Simulation summary

SevenNet-0 (machine-learned potential) predicts that the (010) surface of InSeO3F [#2] (d_slab = 12.4 Å) has a surface energy of 0.35 J/m2. rVV10 gives a freestanding sheet of ordered Hf0.5Zr0.5SSe [#12] (2 monolayers) a cleavage energy of 0.39 J/m2. HSE06 predicts that Fe2Pd6Ag [#12] (remark: doubtful: it includes the strain energy of another functional's geometry) has a formation energy of -0.29 eV/atom. PET-MAD-S 1.6 (machine-learned potential) predicts that a neutral vacancy on the Ir sublattice in IrGe2 [#12] (36-atom supercell, Ge-rich conditions) has a formation energy of 1.21 eV. Measurements on CaCO3 (R-3c) find a surface energy of 0.23 J/m² (single crystal, solid-vapour). LDA predicts that the (001) surface of CaCO3 [#2] (d_slab = 12.5 Å) (remark: doubtful: it includes the strain energy of another functional's geometry) has a surface energy of 0.59 J/m2. HSE06 predicts that the (10-11) surface of BaCa2P2 [#164] (d_slab = 10.8 Å) has a surface energy of 0.48 J/m2. r2SCAN predicts that a neutral vacancy on the Te sublattice (site 4 of 7) in ordered ZnSe0.125Te0.875 [#156] (calculated in a cell of 48 atoms) has a calculated widest gap near the Fermi level of 1.098 eV and a calculated gap between filled and empty levels of 1.098 eV. Measurements on undoped MgTiO3 (geikielite, R-3) find a band gap of 3.7 eV. DD-r2SCANH predicts that a Sn atom occupying a Mg lattice site in LiNbO3-type MgTiO3 [#161] (substitution level 1/8) has a calculated widest gap near the Fermi level of 3.259 eV and a calculated gap between filled and empty levels of 2.465 eV. r2SCAN+rVV10 predicts that TiPdGe [#187] has a density of states within about 0.2 eV of the Fermi level of 0.455 states/eV per atom and a mean Fermi velocity of 4.036 10⁵ m/s. r2SCAN+D4 gives Ba3Sr4 [#139] a density of states within about 0.2 eV of the Fermi level of 1.359 states/eV per atom. r2SCAN+SOC gives a neutral Mo-on-Nb antisite (site 2 of 4) in Nb7Mo [P4/mmm] (32-atom cell, Nb-rich) (remark: doubtful: it includes the strain energy of another functional's geometry) a formation energy of 0.06 eV. PBEsol gives a neutral vacancy on the Mo sublattice (site 1 of 3) in TiMo6CrN8 [#2] (32-atom supercell, referenced to the pure elements) (remark: doubtful: it relaxed to a cell whose proportions differ from the given one's by over 8%) a formation energy of 2.14 eV. HSE06 gives Ni6CuIn5 [#187] a density of states within about 0.4 eV of the Fermi level of 0.314 states/eV per atom. HISS predicts that the (110) surface of Hf5Mn4Ga [P4/mmm] (6.7 Å film) (remark: doubtful: it includes the strain energy of another functional's geometry) has a surface energy of 1.21 J/m2. r2SCAN gives a neutral S vacancy (next to 6 Pb) in SnPbS2 [Pmmm] (24-atom cell, from the pure elements) a formation energy of 2.39 eV. r2SCAN gives a neutral Ru-on-Pt antisite in WRu2Pt [P4/mmm] (32-atom cell) a density of states within about 0.4 eV of the Fermi level of 0.556 states/eV per atom. HSE06 gives Sr2InSn [Fm-3m] a density of states within about 0.4 eV of the Fermi level of 0.525 states/eV per atom. optB88-vdW predicts that the (110) surface of Hf3SiN [#63] (d_slab = 12.9 Å) has a calculated band gap of 0.00 eV. PBEsol+DMFT gives a Cu atom occupying a Ta lattice site in double perovskite Sr2AlTaO6 [#225] (substitution level 1/4) a largest lasting moment of a d shell in the paramagnet of 0.000 μB and a largest instantaneous moment of a d shell of 0.961 μB. PBEsol gives CdBiO3 [R3] a shear modulus (Hill average) of 35.29 GPa, a Young's modulus (Hill average) of 95.80 GPa, an elastic constant C11 of 199.7 GPa, an elastic constant C12 of 121.5 GPa, an elastic constant C13 of 76.02 GPa and an elastic constant C33 of 120.3 GPa. HSE06 gives the (001) surface of CuPtSb [#64] (d_slab = 12.9 Å) a work function of 4.75 eV. r2SCAN gives a neutral vacancy on the Se sublattice (site 2 of 2) in PbCd2Se3 [#15] (calculated in a cell of 36 atoms) a mean outward shift of the defect site's first shell of neighbours of 0.041 Å and a largest shift of a host atom of 0.324 Å. HSE06 gives Rb2LiAlF6 [P-3m1] a calculated smallest direct gap of 9.125 eV. r2SCAN+rVV10 predicts that a neutral vacancy on the Tl sublattice in RbTlClBr [#123] (32-atom supercell, referenced to the pure elements) has a formation energy of 2.39 eV.